crystal & system & method & remark & reverse barrier referenced to the products adsorbed separately [eV] \\
\hline
MoF$_6$(ads) → MoF$_5$(ads) + F(ads) on Mo(110) at a B precoverage of 23.2 nm⁻² & 1.12 nm² cell & RPBE//rev-vdW-DF2 & a ligand has nearly left the adsorbed molecule; only an estimate, as no saddle converged & 1.14 \\